DFT results

crystal & symmetry & functional & result \\
\hline
Pd8Sn2Bi & Immm & r2SCAN & electrons per atom (filled shells, Pd 4d) 9.4; band centre from the Fermi level (filled shells, Pd 4d) -2.94 eV; electrons per atom (filled shells, Sn 5s) 1.3; band centre from the Fermi level (filled shells, Sn 5s) -8.25 eV; electrons per atom (filled shells, Sn 5p) 2.6; band centre from the Fermi level (filled shells, Sn 5p) -3.91 eV \\
lanthanum ruthenium silicide La$_{2}$Ru$_{2}$Si & C2/c, #15 & r2SCAN & electrons per atom (filled shells, Si 3p) 2.6; band centre from the Fermi level (filled shells, Si 3p) -3.26 eV \\
thallium strontium molybdenum fluoride TlSrMoF$_{6}$ & P$\bar{3}$1c, #163 & r2SCAN+U & electrons per atom (filled shells, Tl 6s) 1.9; band centre from the valence band top (filled shells, Tl 6s) -3.01 eV; electrons per atom (filled shells, Tl 6p) 0.3; band centre from the valence band top (filled shells, Tl 6p) -4.51 eV; electrons per atom (filled shells, Mo 4d) 3.9; band centre from the valence band top (filled shells, Mo 4d) -2.45 eV \\
K$_{3}$B$_{5}$O$_{10}$H$_{2}$ & Fdd2, #43 & r2SCAN & electrons per atom (filled shells, K 3p) 6.0; band centre from the valence band top (filled shells, K 3p) -11.09 eV; electrons per atom (filled shells, H 1s) 0.4; band centre from the valence band top (filled shells, H 1s) -6.50 eV; electrons per atom (filled shells, B 2p) 1.1; band centre from the valence band top (filled shells, B 2p) -4.57 eV \\
Cu2C3N3H3I2 & Cmc21 & r2SCAN & electrons per atom (filled shells, H 1s) 0.6; band centre from the valence band top (filled shells, H 1s) -7.94 eV; electrons per atom (filled shells, I 5p) 5.5; band centre from the valence band top (filled shells, I 5p) -3.14 eV \\
Sr-Ir-Pd-In compound SrIrPdIn$_{2}$ & P4/nmm, #129 & r2SCAN & electrons per atom (filled shells, Ir 5d) 8.4; band centre from the Fermi level (filled shells, Ir 5d) -2.04 eV; electrons per atom (filled shells, Pd 4d) 9.4; band centre from the Fermi level (filled shells, Pd 4d) -2.99 eV; electrons per atom (filled shells, In 5s) 1.3; band centre from the Fermi level (filled shells, In 5s) -5.88 eV \\
dysprosium platinum boride (DyPt3B) & P4mm, tetragonal & r2SCAN & electrons per atom (filled shells, Dy 5d) 2.0; band centre from the Fermi level (filled shells, Dy 5d) -3.76 eV; electrons per atom (filled shells, Pt 5d) 8.9; band centre from the Fermi level (filled shells, Pt 5d) -3.88 eV; electrons per atom (filled shells, B 2p) 2.6; band centre from the Fermi level (filled shells, B 2p) -4.83 eV \\
CaP2O6 & P21/c & r2SCAN & electrons per atom (filled shells, P 3p) 1.1; band centre from the valence band top (filled shells, P 3p) -5.55 eV; electrons per atom (filled shells, O 2p) 5.1; band centre from the valence band top (filled shells, O 2p) -2.66 eV \\
strontium platinum germanide Sr$_{3}$Pt$_{8}$Ge & R3m, #160 & r2SCAN & electrons per atom (filled shells, Pt 5d) 9.1; band centre from the Fermi level (filled shells, Pt 5d) -3.15 eV; electrons per atom (filled shells, Ge 4s) 1.7; band centre from the Fermi level (filled shells, Ge 4s) -8.23 eV; electrons per atom (filled shells, Ge 4p) 2.6; band centre from the Fermi level (filled shells, Ge 4p) -3.70 eV \\
YScO2Te & P21/m & r2SCAN & electrons per atom (filled shells, Y 4d) 1.4; band centre from the valence band top (filled shells, Y 4d) -4.34 eV; electrons per atom (filled shells, Sc 3d) 1.3; band centre from the valence band top (filled shells, Sc 3d) -4.38 eV; electrons per atom (filled shells, O 2p) 4.9; band centre from the valence band top (filled shells, O 2p) -4.64 eV \\
Ba-Au-Al compound BaAu$_{2}$Al$_{2}$ & I4/mmm, #139 & r2SCAN & electrons per atom (filled shells, Ba 5p) 6.0; band centre from the Fermi level (filled shells, Ba 5p) -13.51 eV; electrons per atom (filled shells, Au 5d) 9.7; band centre from the Fermi level (filled shells, Au 5d) -5.10 eV; electrons per atom (filled shells, Al 3p) 2.5; band centre from the Fermi level (filled shells, Al 3p) -2.79 eV \\
V-W-Ru-Pt compound VWRuPt & Pmmm, #47 & r2SCAN & electrons per atom (filled shells, Pt 5d) 8.7; band centre from the Fermi level (filled shells, Pt 5d) -4.45 eV \\
Ga2SeO6 & P42/mnm & r2SCAN & electrons per atom (filled shells, Ga 4s) 0.5; band centre from the valence band top (filled shells, Ga 4s) -6.81 eV; electrons per atom (filled shells, Ga 4p) 0.7; band centre from the valence band top (filled shells, Ga 4p) -4.78 eV; electrons per atom (filled shells, Se 4p) 1.5; band centre from the valence band top (filled shells, Se 4p) -7.11 eV \\
Bi$_{4}$GeTe$_{7}$ & P$\bar{3}$m1, #164 & r2SCAN+rVV10 & electrons per atom (filled shells, Bi 6s) 2.0; band centre from the valence band top (filled shells, Bi 6s) -10.91 eV; electrons per atom (filled shells, Bi 6p) 2.6; electrons per atom (filled shells, Ge 4s) 1.9; band centre from the valence band top (filled shells, Ge 4s) -7.17 eV; electrons per atom (filled shells, Ge 4p) 2.1 \\
Ba-Ga-Sn compound BaGa$_{2}$Sn$_{3}$ & P6/mmm, #191 & r2SCAN & electrons per atom (filled shells, Ba 5p) 6.0; band centre from the Fermi level (filled shells, Ba 5p) -14.56 eV; electrons per atom (filled shells, Ga 4s) 1.5; band centre from the Fermi level (filled shells, Ga 4s) -5.44 eV; electrons per atom (filled shells, Ga 4p) 2.0; band centre from the Fermi level (filled shells, Ga 4p) -3.75 eV \\
Pd-Au-Ga compound Pd$_{2}$AuGa$_{8}$ & C2/m, #12 & r2SCAN & electrons per atom (filled shells, Pd 4d) 9.2; band centre from the Fermi level (filled shells, Pd 4d) -4.09 eV; electrons per atom (filled shells, Au 5d) 9.5; band centre from the Fermi level (filled shells, Au 5d) -5.37 eV; electrons per atom (filled shells, Ga 4s) 1.1; band centre from the Fermi level (filled shells, Ga 4s) -6.36 eV \\
Y-Cu-Au compound Y$_{2}$Cu$_{3}$Au & Fmmm, #69 & r2SCAN & electrons per atom (filled shells, Y 4d) 2.2; band centre from the Fermi level (filled shells, Y 4d) -2.48 eV; electrons per atom (filled shells, Cu 3d) 9.7; band centre from the Fermi level (filled shells, Cu 3d) -3.08 eV; electrons per atom (filled shells, Au 5d) 9.6; band centre from the Fermi level (filled shells, Au 5d) -5.36 eV \\
Ba2RhO4 & I41/acd & r2SCAN & electrons per atom (filled shells, Ba 5p) 5.9; band centre from the Fermi level (filled shells, Ba 5p) -11.42 eV; electrons per atom (filled shells, Rh 4d) 7.0; band centre from the Fermi level (filled shells, Rh 4d) -3.51 eV; electrons per atom (filled shells, O 2p) 5.1; band centre from the Fermi level (filled shells, O 2p) -2.84 eV \\
nickel gold germanide Ni$_{4}$Au$_{2}$Ge$_{7}$ & C2/m, #12 & r2SCAN & electrons per atom (filled shells, Ge 4p) 2.8; band centre from the Fermi level (filled shells, Ge 4p) -4.23 eV \\
Sc5CuIn3 & P63/mcm & r2SCAN & electrons per atom (filled shells, In 5p) 2.8; band centre from the Fermi level (filled shells, In 5p) -1.71 eV \\
SrZnGaAl2 & Imm2 & r2SCAN & electrons per atom (filled shells, Zn 3d) 9.9; band centre from the Fermi level (filled shells, Zn 3d) -7.51 eV; electrons per atom (filled shells, Ga 4s) 1.2; band centre from the Fermi level (filled shells, Ga 4s) -6.74 eV; electrons per atom (filled shells, Ga 4p) 2.9; band centre from the Fermi level (filled shells, Ga 4p) -2.55 eV \\
C3H4KN7O & P21 & r2SCAN+rVV10 & electrons per atom (filled shells, N 2p) 3.4; band centre from the valence band top (filled shells, N 2p) -3.87 eV; electrons per atom (filled shells, H 1s) 0.5; band centre from the valence band top (filled shells, H 1s) -6.95 eV \\
cerium yttrium nitride Ce$_{2}$YN$_{3}$ & Immm, #71 & r2SCAN & electrons per atom (filled shells, Ce 5d) 1.7; band centre from the Fermi level (filled shells, Ce 5d) -3.01 eV; electrons per atom (filled shells, Ce 4f) 1.0; band centre from the Fermi level (filled shells, Ce 4f) -1.03 eV; electrons per atom (filled shells, Y 4d) 1.4; band centre from the Fermi level (filled shells, Y 4d) -2.82 eV \\
CsAcO2 & P63/mmc & r2SCAN & electrons per atom (filled shells, O 2p) 4.9; band centre from the valence band top (filled shells, O 2p) -0.91 eV \\